ordered ZnSe0.75Te0.25 (Cm) was studied in DFT (r2SCAN) (remark: without LO-TO splitting), where its ω_max(Γ) equals 212 cm^-1.
Within DFT (PBEsol), CdGaSbTe (R3m) (remark: without LO-TO splitting) is found to have an ω_max(Γ) of 209 cm^-1.
Within DFT (r2SCAN), MgZn2O3 (P31m) (remark: without LO-TO splitting) is found to have an ω_max(Γ) of 561 cm^-1.
Within hybrid DFT (HSE06), Al5N2As3 (Imm2) (remark: without LO-TO splitting) is found to have an ω_max(Γ) of 710 cm^-1.